| crystal | symmetry | system | theory | result |
|---|---|---|---|---|
| BaCuP | P63/mmc | (11-20) surface, 8.5 Å film | PW91 | conduction band minimum below the vacuum level 2.03 eV |
| BN | Fmm2 | sheet, 2 layers | HSE06@PBE | ionization potential 6.55 eV |